clean Si0.5Ge0.5(100) with the p(2×2) buckled-dimer reconstruction, recoil ejection of Ge from the surface, kick along the outward normal to the Ge atom, which has 1 Ge-Ge and 2 Ge-Si bonds to the surface and lies 0.01 Å below the highest atom, 1.22 nm² cell at 0 K, one trajectory after a recoil of 7.778 eV by r2SCAN molecular dynamics → instantaneous E_k of Ge in the surface-normal direction at 130.33 fs 0.80 eV, instantaneous E_k of Ge in the surface-normal direction at 170.08 fs 0.43 eV
bare Ge(111), with adatoms and rest atoms (2×2), recoil ejection of Ge from the surface, kick along the outward normal to the Ge atom, which has 3 Ge-Ge bonds to the surface and lies 0.73 Å below the highest atom, 1.66 nm² cell at 0 K, one trajectory after a recoil of 6.187 eV by r2SCAN molecular dynamics → instantaneous E_k of Ge in the surface-normal direction at 14.36 fs 5.27 eV, instantaneous E_k of Ge in the surface-normal direction at 27.13 fs 3.80 eV, instantaneous E_k of Ge in the surface-normal direction at 46.28 fs 2.13 eV, instantaneous E_k of Ge in the surface-normal direction at 72.24 fs 1.14 eV, instantaneous E_k of Ge in the surface-normal direction at 106.53 fs 0.67 eV, instantaneous E_k of Ge in the surface-normal direction at 142.53 fs 0.48 eV